Calculated properties

At the GGA-PBEsol level, CoPt3Cu3 [#44] (under biaxial strain of +2.25% in the (001) plane) shows a longest distance from Co to its first shell of neighbours of 2.724 Å and a strain normal to the (001) plane of -2.287 %. At the rigid-ion Morse (force field) level, MgZn3O4 [Pmm2] (-2% biaxial strain in the (001) plane) shows a volume of 11.7 Å³/atom.